Calculated properties

[PET-OMat-S (machine-learned potential)] Be3Se4Zn in P-43m, No. 215, at 7.5 GPa: volume = 17 Å³ per atom
[SevenNet-0 (machine-learned potential)] Al7InO12 in Pm, No. 6 (remark: without LO-TO splitting): highest zone-center phonon frequency = 846 cm⁻¹
[PBEsol] Co2Ni2Pt in C2/m, No. 12: lowest optical phonon at the zone centre (negative if imaginary) = 158.8 cm⁻¹
[PET-MAD-S 1.6 (machine-learned potential)] CaPPt3 in P4mm, No. 99: bulk modulus = 146 GPa
[r²SCAN] La6InPb3 in Pmm2 (remark: doubtful: it relaxed to a cell whose proportions differ from the given one's by over 8%): density of states within about 0.2 eV of the Fermi level = 0.896 states/eV per atom
[vdW-DF3-opt2] Cl2SSr2 in R-3m, No. 166: elastic constant C33 = 23.29 GPa, elastic constant C44 = 8.28 GPa, Poisson's ratio (Hill average) = 0.271
[vdW-DF2] PtSi2 in Fm-3m, No. 225: density of states within about 0.2 eV of the Fermi level = 0.389 states/eV per atom, mean Fermi velocity = 6.746 10⁵ m/s, Drude plasma energy (mean over directions) = 5.482 eV, resistivity times mean free path, ρλ (mean over directions) = 13.00 10⁻¹⁶ Ω m²
[r²SCAN] Ba2PbSrTe4 in P2/m, No. 10: static dielectric constant = 21
[PBEsol] AlYZn2 in R-3m, No. 166: density of states within about 0.2 eV of the Fermi level = 0.517 states/eV per atom, mean Fermi velocity = 6.070 10⁵ m/s, shear modulus (Hill average) = 41.07 GPa, Young's modulus (Hill average) = 104.5 GPa, elastic constant C11 = 160.3 GPa, elastic constant C12 = 45.85 GPa
[LDA] HfRu2Sb2Zr in P-4m2, No. 115: density of states within about 0.4 eV of the Fermi level = 1.054 states/eV per atom, energy of mixing from HfRuSb and ZrRuSb in the F-43m structure = -0.417 meV/atom
[r²SCAN] AuLi in I4_1/amd, No. 141: volume = 15 Å³ per atom
[vdW-DF2] Mg2Cd3SeTe4 in R3m: hole mass (harmonic mean over directions) = 0.246 m_e